Computed values

formula; space group; theory; result
TaNbMoFe; F-43m; r2SCAN meta-GGA; "distance between the nearest niobium and iron atoms 2.72 Å; distance between the nearest niobium and molybdenum atoms 2.72 Å; distance between the nearest tantalum and molybdenum atoms 2.72 Å"
Tl2InCl3; Cmcm; r2SCAN+rVV10; "distance between the nearest indium and chlorine atoms 2.71 Å; distance between the nearest thallium and chlorine atoms 3.07 Å"
Na2Sr3PaS6; C2/m; r2SCAN+rVV10; "distance between the nearest protactinium and sulfur atoms 2.76 Å; distance between the nearest sodium and sulfur atoms 2.93 Å; distance between the nearest strontium and sulfur atoms 2.93 Å"
CsBa2ReO6; R-3; r2SCAN meta-GGA; "distance between the nearest rhenium and oxygen atoms 1.88 Å; distance between the nearest barium and oxygen atoms 2.63 Å; distance between the nearest cesium and oxygen atoms 2.93 Å"
La3AuSn3; C2/m; r2SCAN meta-GGA; "distance between the nearest gold and tin atoms 2.79 Å; first-neighbor distance r(Sn–Sn) 3.04 Å; distance between the nearest lanthanum and tin atoms 3.26 Å"
Sr3La2Pt4Zn2; P-3m1; r2SCAN+rVV10; "distance between the nearest platinum and zinc atoms 2.50 Å; distance between the nearest lanthanum and platinum atoms 2.85 Å; distance between the nearest strontium and platinum atoms 3.16 Å"
CaRu2GeSi; I4mm; r2SCAN meta-GGA; "distance between the nearest ruthenium and silicon atoms 2.35 Å; distance between the nearest ruthenium and germanium atoms 2.44 Å; distance between the nearest calcium and ruthenium atoms 3.20 Å"
Pb13O10Br6; C2/c; r2SCAN meta-GGA; "distance between the nearest lead and oxygen atoms 2.19 Å; distance between the nearest lead and bromine atoms 2.99 Å"